{"formula": "Zr4PtGa", "sg": "I422", "xc": "PBEsol", "volume [Å³/atom]": 19.7}
{"formula": "ordered Sn0.25Si0.25Ge0.5", "sg": "Pmn21, No. 31", "xc": "r2SCAN", "volume [Å³/atom]": 25.0}